Calculated properties

1. BaSr₃Zr₄O₁₂ (barium strontium zirconium oxide) (space group Im3̄m): PBE0+D3(BJ) (remark: doubtful: it includes the strain energy of another functional's geometry) mixing energy relative to BaZrO₃ and SrZrO₃ in the Pm3̄m structure 0.747 meV/atom